Computed values

With DFT-HSE06, we obtain for CaSrTi2O6 (I-42m) (at 4 GPa) a calculated smallest valence-to-conduction band gap at the same k-point of 3.742 eV.
Calculations on OsBaGeO6 (P312, No. 149) with TASK yield a calculated smallest valence-to-conduction band gap at the same k-point of 0.414 eV.
With HSE12s, we obtain for Nb2GaAlO8 (Cm, No. 8) (+1% strain applied along the [001] axis) a calculated smallest valence-to-conduction band gap at the same k-point of 5.612 eV.
With rVV10, we obtain for C7H3ClN2O2 (P-1) (at 1.5 GPa) a calculated smallest valence-to-conduction band gap at the same k-point of 2.436 eV.